Calculated properties

Ba3 O9 Sn2 Ti1 [P4/mmm], biaxial ε∥ = -0.8%, (100) plane by r2SCAN meta-GGA => atomic volume 14 Å³ per atom
Ag3 Cd1 [Pnnm], biaxial ε∥ = +1%, (100) plane by DFT (PBEsol) => atomic volume 18 Å³ per atom